First-principles data

Formula & Symmetry & Functional & Result \\
\hline
V$_2$Cr$_4$Si$_5$ & Ibam, no. 72 & r2SCAN & formation energy -0.35 eV per atom \\
BaNi$_5$Sb$_2$ & Immm, no. 71 & r2SCAN & permittivity at 633 nm (ε1) -5.0; permittivity at 633 nm (ε2) 12 \\
Tl3BiNp2S6 & C2/m & r2SCAN+rVV10 & mean Bader charge (Tl) 0.60 e; mean Bader charge (Bi) 1.35 e; mean Bader charge (Np) 1.87 e; mean Bader charge (S) -1.15 e \\
ScRuIrSi$_2$ & I$\bar{4}$m2, no. 119 & r2SCAN & electrons per atom (filled shells, Si 3p) 2.9; band centre from the Fermi level (filled shells, Si 3p) -4.26 eV \\